DFT results

r2SCAN+SOC + Boltzmann transport with a constant mean free path predicts that γ-MoC (r2SCAN structure) (remark: the same calculation in r2SCAN missed its lab check) has an ordinary low-field Hall coefficient RH for B ∥ a at 295 K (negative for electrons) of 4.21 ×10⁻¹⁰ m³/C, a 295 K low-field ordinary Hall coefficient (B along c, electrons negative, holes positive) of 5.53 ×10⁻¹⁰ m³/C and an ordinary Hall effect (OHE) coefficient averaged over orientations at 295 K (weak field, negative for electrons) of 4.65 ×10⁻¹⁰ m³/C.

PBEsol ΔSCF on r2SCAN geometries predicts that a defect pair of a C-on-Si antisite and an O-for-C substitution (C_{Si}–O_{C}) in 4H-SiC (4H polytype, charge +2, on the Si site with 4 C at 1.88 to 1.89 Å and the C site with 4 Si at 1.88 to 1.90 Å, atom: O with 3 Si at 1.84 Å, part of the defect) (remark: such values missed their lab check) has an O 1s core-level binding energy shift relative to substitutional O on the C site in charge state +2 of -0.39 eV.

rev-vdW-DF2//r2SCAN+rVV10 gives the reaction GeH4(g) → GeH3* + H* (dissociative adsorption) at the two atoms of one dimer (bare Ge and bare Ge) on clean strained-Ge (001) surface (2×1, −3.0% in-plane strain) (2.41 nm² cell) (remark: not checked against measurements) an adsorption energy prior to reaction, negative for binding of -0.28 eV and a reaction energy ΔE, separated reactants → product of -1.28 eV.

CCSD(T)//ωB97X-D3(BJ) predicts that the electron-attachment-induced cleavage of vapor-phase CH3CCl3 into neutral CCl3CH2 and the atomic hydrogen anion (parent molecule: 1,1,1-trichloroethane) (remark: not checked against measurements) has a 0 K thermochemical limit for the reaction of 3.68 eV.

r2SCAN with semicore states predicts that a Zn atom (bonded to 5 O at 1.98 to 2.26 Å) in amorphous InGaZnO4 (cooled at 3 K/ps) (defect-free, quenched sample 2) (remark: such values missed their lab check; a learned potential made the glass) has a ⁶⁷Zn quadrupolar coupling constant C_Q of 16.3 MHz.

DFT-r2SCAN gives H interstitial in amorphous In-Ga-Zn-O (In:Ga:Zn = 2:1:2) (charge +1, as a hydroxyl whose O is bonded to Zn at 2.07 Å, In at 2.13 Å, In at 2.19 Å, with the next O 1.61 Å from H) (remark: a learned potential made the glass; this method's wavenumbers just missed their lab check) a harmonic O-H stretching frequency of 3039 1/cm, a d(O–H) of 0.998 Å and a QTAIM charge of H of 0.61 e.

RPBE gives an interlayer of carbon (8.2 atoms/nm²) sandwiched between Si-terminated (111) surfaces of fluorite-structure CoSi2 (listed from the bottom up, close-packed rows parallel, the two leads aligned) (remark: the same calculation in r2SCAN missed its lab check; an idealized interface) a lowest work of separation over all cuts of 2.11 J m⁻².

r2SCAN ΔSCF gives a Zn atom (with a share of the trapped electrons; neighbours O at 1.97, 1.97 and 2.03 Å; nearest metal In at 2.56 Å; 4.59 Å from the defect) at interstitial H (charge -1; as a hydroxyl; nearest metals Zn at 2.7 Å, In at 2.8 Å, In at 2.8 Å, In at 2.8 Å and Zn at 2.9 Å) in a-InGaZnO (In:Ga:Zn = 5:1:3) (remark: not checked against measurements; a learned potential made the glass; it may ionize in a larger cell; metals trap two of the electrons, and in HSE06 such forms are almost never as stable as charge +1; includes a lasting rearrangement of the glass; without the cell's charged background, about 0.2 eV higher per unit of positive charge) a ΔEB(Zn 2p) with respect to the pristine-film Zn average of -0.09 eV.

harmonic transition-state theory on rev-vdW-DF2 predicts that the reaction SiSiSi* → Si2* + Si* on Mo(321) (remark: this method missed its lab check on barriers; an adsorbate's atoms are at most weakly bonded to each other) has a log10(kf/s⁻¹) at 200 °C of 8.7, a log10(kf/s⁻¹) at 300 °C of 9.4, a log10(kf/s⁻¹) at 400 °C of 9.9 and a log10 of the reverse rate constant in s⁻¹ at 300 °C, per site at unit coverages of 8.5.

PBE0-D3(BJ)//ωB97X-D3(BJ) predicts that gaseous CF2Cl (name: chlorodifluoromethyl radical) has an adiabatic ionisation energy of 8.54 eV.

rev-vdW-DF2//r2SCAN+rVV10 predicts that the reaction C4H9S* + H2 → BuSH + H* at a full inhibitor layer of butanethiol (bound by BuSH → C4H9S* + ½ H2; 6.1 per nm²) on clean Cu(111) (1.48 nm² cell) (remark: r2SCAN+rVV10 missed its lab check on layers' densities and losses; a higher saddle may lie on the way) has a TS energy relative to separated reactants of 1.17 eV and a maximum barrier from a local minimum on the reaction path of 0.80 eV.

r2SCAN ΔSCF predicts that a defect pair of a substitutional Ge atom and Cl at an interstitial site (Ge_{Si}–Cl_{i}) in diamond cubic Si (charge +1, atom: Cl with 2 Si at 2.14 Å, part of the defect) (remark: such values missed their lab check, which had only other elements; one k-point can split like atoms by about 0.3 eV) has a Cl 2p binding energy minus that of interstitial chlorine in charge state +1 of -0.01 eV, an initial-state component of the Cl 2p XPS chemical shift, referenced to the chlorine interstitial in the +1 charge state of -0.01 eV and a final-state screening term in ΔEB(Cl 2p) relative to Cl_i(q = +1) of 0.00 eV.

transition-state theory on optB88-vdW//r2SCAN+rVV10 predicts that (dimethylamino)trimethylsilane adsorbed on w-CoO(0001) with a bridging OH density of 5.7 × 10¹⁴ cm⁻² (Co native oxide model) (1.40 nm² cell, gas at 10 Pa) (remark: not checked against measurements; this method nearly closes the oxide's gap) has a log10 of the fractional coverage of physisorbed or chemisorbed intact molecules in equilibrium with the gas at 250 °C, not counting reactions of -5.8.

B2GP-PLYP-D3(BJ)//ωB97X-D3(BJ) predicts that the gas-phase dissociative ionization e⁻ + SnHEt3 → SnHEt2 + C2H5⁺ + 2 e⁻ (remark: not checked against measurements) has a 0 K thermochemical limit for the reaction of 10.81 eV.

r2SCAN+rVV10 predicts that the band of the torsion of OH bonded to Hf (mixed with the Hf-O stretch of OH bonded to Hf; one mode per cell) at the reacting site before the step OH* + CF3COOH → O2CCF3* + H2O on hydroxylated m-HfO2(-111) surface (OH coverage: 2.3 nm⁻² terminal, 2.3 nm⁻² bridging) (1.3 nm² cell) has a participation of the named motion in the band of 64 %.

scalar-relativistic r2SCAN predicts that an isolated neutral Na–S atom pair (lowest electronic state found, classical scattering by the repulsive part of the potential, by centre-of-mass energy) (remark: not checked against measurements) has a cross section for momentum transfer at an energy of 100 eV of 2.45 Å², a cross section for momentum transfer at an energy of 300 eV of 1.36 Å², a cross section for momentum transfer at an energy of 1000 eV of 0.621 Å² and a cross section for momentum transfer at an energy of 3000 eV of 0.245 Å².

DFT-PBEsol predicts that vacancy-assisted diffusion of substitutional W on Ni sites in MnP-type NiSi (path: the lowest for long-range travel along one line) (remark: not checked against measurements) has an E_mig of 1.87 eV.

ωB97M-V//ωB97X-D3(BJ) predicts that gaseous ScBr2(NH2) (name: amidodibromoscandium) has a cation energy change on optimisation from the neutral molecule's geometry of -0.81 eV and an E(anion//anion) − E(anion//neutral) of -0.24 eV.

optB88-vdW//rev-vdW-DF2 predicts that AlHF2* → AlF2* + H* on the Al-terminated Al3Ta(110) surface (remark: this method puts whole depositions too far uphill) has a ΔrE for separately adsorbed species of 0.79 eV.

PBE0-D3(BJ)//ωB97X-D3(BJ) gives the gas-phase dissociative electron attachment e⁻ + SiH3SiH → SiH⁻ + SiH3 (remark: not checked against measurements) a 0 K thermochemical limit for the reaction of 1.24 eV.

rev-vdW-DF2 gives solid In(iPr-guan)2(NMe2) (molecular crystal, space group P21/c, 4 formula units per primitive cell, hypothetical packing copied from the Ga analogue) (remark: this method missed its lab check on differences between like compounds; this functional's sublimation energies depend on the pseudopotentials) a sublimation energy excluding zero-point and thermal contributions of 132.7 kJ mol⁻¹, a sublimation enthalpy at 298 K from the static energy with a −2RT correction of 127.7 kJ mol⁻¹, an E_coh (relative to isolated molecules at the in-crystal geometry) of 141.1 kJ mol⁻¹ and a negative of the monomer deformation energy in the crystal (−E_def) of -8.5 kJ mol⁻¹.

LC-ωPBE-D3(BJ)/SMD//B3LYP-D4 with no outer waters gives the aqueous conversion of [NiCl4(H2O)2]²⁻ (octahedral, triplet) to [NiCl4(H2O)]²⁻ (square pyramidal, triplet) (balanced by liquid water) (remark: not checked against measurements; a species may have a lower form) a ΔG° at 25 °C of -10.9 kJ mol⁻¹.

a mean-field microkinetic model on optB88-vdW//rev-vdW-DF2 (worse than guessing on published processes) predicts that thermal ALD of RhSi on Si-terminated MnP-type RhSi(011) (axes b < a < c) from Rh(acac)(CO)2, then SiH3CH3 (doses: 10 Pa for 2 s then 100 Pa for 10 s, with 5 s purges, acac: acetylacetonate) (remark: this model missed its lab check; growth from the precursor alone may be false; the precursor already loosens a ligand as it lands; the model has no sink for the precursor's carbon, so any that stays limits growth; no growth of RhSi, with solid SiO2 favoured; that may be false, as this functional puts deposition too far uphill; not yet steady) has a net growth per cycle (GPC) of Rh at 300 °C of 0.00 atoms/nm² and a net growth per cycle (GPC) of Si at 300 °C of 0.00 atoms/nm².

r2SCAN+rVV10 gives tetragonal (P42/nmc) HfO2 doped with Si on 3.12% of the cation sites, plus uncompensated vacancies on 3.12% of the O sites (stress-free, one quasi-random Hf31SiO62 cell) a ρ of 10.416 g/cm3.